1. Ba3Ga2Ge2 [Immm]: HISS lowest q = 0 optical phonon frequency ν_opt (minus sign if imaginary) 53.94 cm-1
2. Ti8AsP3Sb4 [I4/mmm]: HSE06 lowest q = 0 optical phonon frequency ν_opt (minus sign if imaginary) -89.07 cm-1
3. AgCuIn [I4/mmm]: LDA lowest q = 0 optical phonon frequency ν_opt (minus sign if imaginary) 64.14 cm-1
4. Ge7Si [P-4m2], [100] axis strained uniaxially by +2%: rev-vdW-DF2 lowest q = 0 optical phonon frequency ν_opt (minus sign if imaginary) 65.03 cm-1
5. SrSnSb2O8 [C2/m]: SevenNet-l3i5 (machine-learned potential) lowest q = 0 optical phonon frequency ν_opt (minus sign if imaginary) -34.55 cm-1
6. Au3NiSn3 [R-3]: PET-OMat-S (machine-learned potential) lowest q = 0 optical phonon frequency ν_opt (minus sign if imaginary) 22.08 cm-1
7. Mg3P2 [C2/m]: SevenNet-l3i5 (machine-learned potential) lowest q = 0 optical phonon frequency ν_opt (minus sign if imaginary) 36.09 cm-1
8. K2TeCl4Br2 [I4/mmm]: PET-OMAD-S (machine-learned potential) lowest q = 0 optical phonon frequency ν_opt (minus sign if imaginary) -51.57 cm-1
9. AgPbI3 [Cmcm]: MACE-MPA-0 (machine-learned potential) lowest q = 0 optical phonon frequency ν_opt (minus sign if imaginary) -34.93 cm-1
10. CaCuBi [P6_3mc]: SOGGA lowest q = 0 optical phonon frequency ν_opt (minus sign if imaginary) 72.11 cm-1
11. Mg3STe2 [P3m1]: PET-OMAD-S (machine-learned potential) lowest q = 0 optical phonon frequency ν_opt (minus sign if imaginary) 22.12 cm-1
12. M-carbon (C): r2SCAN lowest q = 0 optical phonon frequency ν_opt (minus sign if imaginary) 485.0 cm-1
13. corundum-type In2O3 [R-3c]: PBEsol lowest q = 0 optical phonon frequency ν_opt (minus sign if imaginary) 122.5 cm-1
14. BaAgGa6 [P4/mmm]: PBEsol lowest q = 0 optical phonon frequency ν_opt (minus sign if imaginary) 25.92 cm-1
15. BaPbSn2O6 [P4/mmm]: MACE-MPA-0 (machine-learned potential) lowest q = 0 optical phonon frequency ν_opt (minus sign if imaginary) -95.11 cm-1
16. SrZnIn [C2/m]: PET-OMAD-S (machine-learned potential) lowest q = 0 optical phonon frequency ν_opt (minus sign if imaginary) 57.64 cm-1